First-principles data

KLuP$_{2}$S$_{6}$ [No. 149] / r²SCAN / volume 27 Å³ per atom
AgLuS$_{2}$ [No. 14] / r²SCAN / energy of formation -1.5 eV per atom
BaRu$_{2}$O$_{6}$ [No. 193] / r²SCAN / energy of formation -1.7 eV per atom
FeCrF$_{6}$ [No. 148] / r²SCAN / bulk modulus 34 GPa